Computed values

amorphous Ga-Zn-O with Ga:Zn = 2:1, Ga atom (bonded to 4 O; to 5 O without the defect; 3.70 Å from the defect) at interstitial H (charge +1; as a hydroxyl; nearest metals Ga at 2.4 Å, Ga at 2.5 Å, Zn at 2.5 Å, Ga at 2.6 Å and Ga at 3.4 Å); LAK on r2SCAN geometries (remark: such values missed their lab check; a learned potential made the glass; includes a lasting rearrangement of the glass); ⁷¹Ga NMR quadrupolar coupling parameter C_Q: 19.6 MHz
amorphous Ga-Zn-O with Ga:Zn = 5:1, Ga atom (bonded to 6 O at 1.90 to 2.12 Å), defect-free, quenched sample 7; LAK on r2SCAN geometries (remark: such values missed their lab check; a learned potential made the glass); ⁷¹Ga NMR quadrupolar coupling parameter C_Q: -15.4 MHz